DFT results

I4/mmm Ca4Bi2O(001)/I4/mmm Sr4As2O(001) stack / r2SCAN+rVV10 / interface separation energy: 1.10 J m⁻² / shortest interatomic distance across the interface: 3.13 Å / interfacial dipole energy: 1.15 eV